Simulation summary

free-standing 1T-ZrS₂ monolayer with Cu at the Zr site; dielectric-dependent range-separated hybrid r²SCAN (remark: a further charge may be stable); highest accessible stable charge state q 2 e; smallest stable q (signed) -2 e
beta-Si₃N₄, substitutional gadolinium on the silicon site; r²SCAN with HSE06 band edges (remark: a further charge may be stable; this method missed its lab check); highest stable charge q 0.00 e; lowest value of q among the stable charge states -1 e
ferroelectric LiNbO3 [R3c], Hf on Nb's site; DD-RSH-CAM (remark: a further charge may be stable; this method missed its lab check); highest stable charge q 3 e; lowest value of q among the stable charge states -1 e
InAl₇N₈ [Cm, No. 8], silver in an interstitial position, alloy with ordered site occupancies; hybrid DFT (HSE06) (remark: a lower state may be missing; a charge may not be stable; a further charge may be stable; this method missed its lab check); highest stable charge q 2 e; lowest value of q among the stable charge states -1 e
MgO [Fm-3m], interstitial Ti; hybrid DFT (HSE06) (remark: a lower state may be missing; the guest may have taken a host atom's site; a further charge may be stable; this method missed its lab check); highest stable charge q 4 e
corundum-type Ga₂O₃, substitutional tantalum on the gallium site; r²SCAN with HSE06 band edges (remark: a further charge may be stable); highest stable charge q 2 e; lowest value of q among the stable charge states 0.00 e
2H-MoSe₂, substitutional sodium on the molybdenum site; DD-RSH-CAM (remark: a further charge may be stable); highest stable charge q 0.00 e
AlSb, tantalum in an interstitial position; DD-RSH-CAM (remark: a lower state may be missing; this method missed its lab check); highest stable charge q 2 e; lowest value of q among the stable charge states -1 e
cubic SrTiO3 [Pm-3m], Co on Ti's site; r²SCAN with HSE06 band edges (remark: this method missed its lab check); highest stable charge q 2 e
HfO2 [Pca21], Pd on Hf's site; DD-RSH-CAM (remark: the carriers may be the host's own; a charge may not be stable); highest stable charge q 2 e
vanadium on Mo's site beside a vacancy of S in free-standing monolayer 2H-MoS2; hybrid DFT (HSE06); highest accessible stable charge state q 0.00 e; smallest stable q (signed) -1 e
rhombohedral BaTiO₃ [R3m, No. 160], substitutional gallium on the barium site; r²SCAN with HSE06 band edges (remark: this method missed its lab check); highest stable charge q 1 e; lowest value of q among the stable charge states -1 e
monoclinic As₂Se₃ [P2₁/c, No. 14], substitutional hafnium on the arsenic site, Wyckoff position 4e, coordinated by 3 Se at 2.42 Å on average; DD-RSH-CAM (remark: this method missed its lab check); highest stable charge q 1 e
monoclinic ZrO2 [P21/c], As on O's site, on the 4e site with 3 Zr + 1 O neighbours at a mean 2.21 Å; hybrid DFT (HSE06) (remark: a further charge may be stable; not checked against measurements); highest stable charge q 5 e; lowest value of q among the stable charge states -1 e
GaN, substitutional boron on the nitrogen site; DD-RSH-CAM (remark: a further charge may be stable); highest stable charge q 4 e; lowest value of q among the stable charge states -2 e
zinc-blende CdS [F-43m], interstitial F; DD-RSH-CAM (remark: a lower state may be missing; this method missed its lab check); highest stable charge q 1 e; lowest value of q among the stable charge states -1 e
3C-SiC [F-43m], N on C's site; hybrid DFT (HSE06) (remark: a further charge may be stable; this method missed its lab check); highest stable charge q 1 e; lowest value of q among the stable charge states 0.00 e
rhombohedral YOF [R-3m], P on F's site; hybrid DFT (HSE06); highest stable charge q 6 e; lowest value of q among the stable charge states -2 e
h-BN [P6₃/mmc, No. 194], substitutional cobalt on the boron site; hybrid DFT (HSE06) (remark: this method missed its lab check); highest stable charge q 1 e
HfZrO₄ [P1̄, No. 2], substitutional zinc on the zirconium site, alloy with ordered site occupancies; r²SCAN with HSE06 band edges (remark: a further charge may be stable); highest stable charge q 0.00 e; lowest value of q among the stable charge states -2 e